- TaMo2Si6 in C222: PBEsol volume per atom 14 Å^3/atom
- Ga3AlPAs3 in Pmm2: r2SCAN50 volume per atom 22 Å^3/atom
- In2TeSeH2 in P-6m2: LDA volume per atom 17 Å^3/atom
- Sb2AlAs3 in P-3m1: PBEsol volume per atom 22 Å^3/atom